Compound & Space group & Case & Functional & Remark & Result \\
\hline
hexagonal Ta5N6(0001) on cubic PrB6(111) & - & - & r2SCAN+rVV10 & - & ideal work of separation (W_sep) 1.93 J m⁻²; d_min (film–substrate) 2.41 Å; contact potential across the interface -0.0728 eV \\
MoO3 on PbI2 & - & - & HSE06 with r2SCAN's spin-orbit shift & unreliable, as it has next to no gap & calculated energy gap of PbI2 2.54 eV; calculated energy gap of MoO3 3.04 eV \\
SnS/Cu2WS4 van der Waals heterostructure & - & - & r2SCAN+rVV10 & - & binding energy between the layers 15.2 meV/Å²; separation between the two sheets 3.21 Å; interfacial dipole shift -0.111 eV \\
orthorhombic Nb3B4(001)/SnSe(010) [Cmcm] interface & - & - & r2SCAN+rVV10 with HSE06 band edges & this method failed a lab check: a barrier's change between two metals on one substrate & Schottky barrier height for electrons -0.0614 eV; Schottky barrier height for holes 0.551 eV \\
tetragonal La2Pd2O5(110)/cubic MgAl2O4(111) stack & - & - & r2SCAN+rVV10 with HSE06 band edges & - & valence band offset E_v(La2Pd2O5) − E_v(MgAl2O4) 1.33 eV; conduction band offset E_c(La2Pd2O5) − E_c(MgAl2O4) -3.08 eV \\
orthorhombic SiSe2(110)/cubic GaAs(100) stack, coincidence cell 2 & - & - & r2SCAN+rVV10 with HSE06 band edges & - & valence band offset E_v(SiSe2) − E_v(GaAs) -2.37 eV; conduction band offset E_c(SiSe2) − E_c(GaAs) -1.02 eV \\
cubic BAs(110) on trirutile MgSb2O6(001), coincidence cell 2 & - & - & r2SCAN+rVV10 & - & ideal work of separation (W_sep) 2.93 J m⁻²; d_min (film–substrate) 1.36 Å; interface dipole (ID) -0.0646 eV \\
Ti3Si & Pm-3m & partner: Mg(0001), face: (1 1 1) & DFT (r2SCAN) & - & r2SCAN work of adhesion to Mg(0001) 2.07 J m⁻²; wetting ratio W_ad/2γ with Mg(0001) (r²SCAN) 1.69; r²SCAN-calculated excess energy per unit area of the interface with Mg(0001) 0.45 J m⁻² \\
fcc Cu(100) on tetragonal Pb2ZrTiO6(110) [perovskite (100)] & - & - & r2SCAN+rVV10 & - & d_min (film–substrate) 2.06 Å; interface dipole (ID) 1.58 eV \\
P-3m1 Ba5Ta4O15(0001) on P63mc ZnO(11-20) & - & - & r2SCAN+rVV10 & - & ideal work of separation (W_sep) 0.888 J m⁻²; d_min (film–substrate) 2.01 Å; interface dipole (ID) -2.00 eV \\
hexagonal Dy(0001)/rhombohedral AlF3(0001) interface & - & - & r2SCAN+rVV10 with HSE06 band edges & this method failed a lab check: a barrier's change between two metals on one substrate; 4f levels left out & Schottky barrier height for electrons 2.48 eV; Schottky barrier height for holes 8.27 eV \\
P63/mmc Ru(0001) on Pmn21 Cu2ZnSiS4(010) & - & - & r2SCAN+rVV10 with HSE06 band edges & this method failed a lab check: a barrier's change between two metals on one substrate & Schottky barrier height for electrons 1.10 eV; Schottky barrier height for holes 1.60 eV \\